DFT results

crystal	method	minimum bond length from adsorbed-species aluminum to surface iridium [angstrom]	minimum bond length from adsorbed-species hydrogen to surface iridium [angstrom]	maximum Al–C bond distance in the adsorbate [angstrom]	r$_{max}$(C–C), adsorbate-internal bonds [angstrom]	maximum C–H bond distance in the adsorbate [angstrom]
Al(CH$_3$CH(CH$_2$)CH$_3$)3 on the Al/Ir-terminated IrAl(110) surface	rev-vdW-DF2	2.67	1.94	2.05	1.54	1.20